Compound	Space group	Case	Functional	Remark	Result
CdSiP2	I-42d	Ga substituting for Cd, 10% Ga	DFT (r2SCAN)	-	lattice constant a 5.681 Å; lattice constant c 10.43 Å; mean distance from the doped site to its 4 nearest neighbours 2.438 Å; change in volume per atom -0.929 %
orthorhombic AuCu3Ni5	Imm2	-	DFT-PBEsol	-	formation energy 0.0 eV per atom
RbNaSe	P4/nmm	(100) surface, 12.0 Å film	DFT (LDA)	-	electron affinity 2.6 eV
rhombohedral AgSSeY	R-3m	-	DFT-PBEsol	-	elastic Debye temperature 218.5 K
rhombohedral AlSbTeZn (11-20) surface	R3m	t_film = 6.5 Å	DFT-PBEsol	-	surface energy 0.5 J/m²
tetragonal Al3InSr2Zn4	P-4m2	neutral aluminum self-interstitial (Al_i), 30-atom cell, chemical potentials of the pure elements	r2SCAN+SOC	-	formation energy 1.3 eV
rhombohedral CGeTi2	R-3m	neutral germanium antisite on the titanium site (Ge_Ti), 28-atom cell, chemical potentials of the pure elements	rMS-RPBEl	doubtful: it includes the strain energy of another functional's geometry	formation energy 3.7 eV
DyTiGe	-	(001) film, about 8 Å thick	DFT-PBEsol	-	density of states within about 0.2 eV of the Fermi level 2.518 states/eV per atom; spin polarisation near the Fermi level -74.59 %; largest spin moment on one atom 4.654 μB
orthorhombic Al8CoRhRu6	Cmmm	-	BEEF-vdW	-	formation energy -0.7 eV per atom
tetragonal Al2PtRu	P4/mmm	neutral aluminum antisite on the ruthenium site (Al_Ru), 32-atom cell, chemical potentials of the pure elements	PET-MAD-S 1.6 (machine-learned potential)	-	formation energy 1.9 eV
La4AgZn2Al	R-3m	Si substituting for Al, 1 in 4	r2SCAN+D3(BJ)-ATM+SOC	doubtful: it includes the strain energy of another functional's geometry	substitution energy -0.6 eV
Mg3Sn5O8	Pm	neutral Sn vacancy (site 4 of 5), 32-atom cell, from the pure elements	PBEsol+D3(BJ)	doubtful: it includes the strain energy of another functional's geometry	formation energy 2.6 eV